Simulation summary

## O₄PtZr (space group #65)
r²SCAN results
magnetic moment: 0.00 Bohr magnetons per atom

## Ag₂PSe₃ (space group #12)
r²SCAN results
magnetic moment: 0.00 Bohr magnetons per atom